According to DFT-r2SCAN, ReBa<sub>3</sub>O<sub>2</sub>N<sub>3</sub> [C2/m, monoclinic] has an O-p weight at the VB edge of 68 %.
At the r²SCAN+rVV10 level, AlGaLi<sub>2</sub>Te<sub>4</sub> [I-4, tetragonal] shows a formation enthalpy of -0.77 eV/atom.